Computed values

Crystal	Space group	System	Functional	Remark	Result
rhombohedral La$_2$PTe	R$\bar{3}$m, No. 166	at the lattice parameters of La$_2$AsTe	HSE06	-	calculated energy gap 0.00 eV
trigonal Sc$_2$InN$_3$	P$\bar{3}$m1, No. 164	+1% [0001] uniaxial strain	r2SCAN	without LO-TO splitting	highest phonon wavenumber at q = 0 (without LO–TO splitting) 628 cm⁻¹
trigonal AlAgSeS	P3m1, No. 156	-	rMS-RPBEl	-	reciprocal of the direction-averaged inverse hole effective mass 0.673 m_0
LaIrCuZn	R3m	on the lattice of SrIrCuZn	HSE06	-	electronic density of states near the Fermi level (within about 0.2 eV) 0.356 states/eV per atom; mean carrier speed at the Fermi energy 5.426 10⁵ m/s